crystal  symmetry  case  method  calculated E_gap [eV]
SrNi4Ga2  I4/mcm  (101) surface, 7.9-Å-thick slab  PBEsol+DMFT  0.00